Computed values

| compound | symmetry | system | functional | frequency of the lowest Γ-point optical mode (negative values denote imaginary frequencies) [cm-1] |
|---|---|---|---|---|
| fluorite-type cobalt disilicide | Fm-3m | -1.5% equibiaxial strain in (111) | DFT-LDA | 349.8 |
| mercury telluride | P3221 | - | PET-OMAD-S (machine-learned potential) | 17.79 |
| tungsten dioxide | P42/mnm | using the PbO2 cell parameters | GGA-PBEsol | -381.6 |
| GaPtFe6 | P4/mmm | - | PET-OMat-S (machine-learned potential) | 105.6 |
| BiHgS2 | P3m1 | - | PET-OMAD-S (machine-learned potential) | 19.24 |
| Sr3ZrSn2O9 | Cmmm | - | rigid-ion Morse (force field) | 81.54 |
| Zn2MgS3 | P3m1 | - | PET-OMAD-S+D3(BJ) (machine-learned potential) | 56.30 |
| SnSi5 | Cmc21 | - | SevenNet-l3i5 (machine-learned potential) | 41.46 |